Computed values

crystal  space group  theory  result
GaBi2  No. 139  DFT-r2SCAN  formation energy 0.19 eV per atom
Ti3CrCuTe8  R3m  AM05  net magnetic moment 0.23 μB per atom